Calculated properties

Calculations on Cu4YP2 (P4_2/mnm) with DFT-r2SCAN yield a shear elastic modulus of 59 GPa and an elastic modulus of 155 GPa.

With DFT-r2SCAN, we obtain for Al6Ru2Ni3(001) (Immm) (ISPIN = 1) a work function of 4.73 eV.

With DFT-PBEsol, we obtain for AlLaSrGeO6 (P4mm) an E_f of -2.87 eV atom⁻¹.

Calculations on Al8Co3BeO16 (P6_3mc) with r2SCAN+U (remark: the magnetic order is undecided) yield a net magnetization of 0.11 μ_B/atom.

With DFT-PBEsol, we obtain for the (210) surface plane of baryte (barium sulfate) an ionization energy of 6.95 eV.

With DFT-r2SCAN, we obtain for GaHf3Si2(001) (Cmcm) a specific surface energy of 1.92 J m-2.

With DFT-HSE06, we obtain for AlGaAgLiS4 (I-4) a mean atomic volume of 20.7 Å³ per atom.

Calculations on Ca2FeAlO6 (P21/c) with DFT-r2SCAN yield a maximum atomic magnetic moment μ_max of 2.32 Bohr magnetons, a saturation magnetic polarisation J_s of 0.00 T and an energetic preference for ferromagnetism over the lowest-lying alternative ordering of -21 meV per magnetic atom.

With r2SCAN+rVV10, we obtain for PbCs(111) (I4_1/acd) a specific surface energy of 0.30 J m-2.

Calculations on PtBaSb (I4_1md) with DFT-r2SCAN yield a net magnetization of 0.00 μ_B/atom.

With DFT-r2SCAN, we obtain for NiCo3Si4 (P2_1) a shear elastic modulus of 118 GPa and an elastic modulus of 304 GPa.

With DFT-HSE06, we obtain for AcKS2 (R-3m) (carriers: electrons) a min[E_CB2(k) − E_CB1(k)] for k near the CBM (HSE06, up to 5 eV) of 2.07 eV.

Calculations on Al2Ni7O10 (Pmma) with r2SCAN+U yield a mean atomic volume of 9.2 Å³ per atom.

With DFT-HSE06, we obtain for NbCuRb2Te4 (C2) a calculated energy gap of 1.49 eV.

Calculations on Sn4InSb (R-3m) with DFT-r2SCAN yield a mass per unit volume of 5.68 g/cc, an energy relative to competing phases of 104 meV/atom and a density of states at the Fermi energy of 0.41 per eV per atom.

With DD-r2SCANH with spin-orbit coupling, we obtain for AlBe3CuO5 (P3m1) a calculated energy gap of 4.61 eV.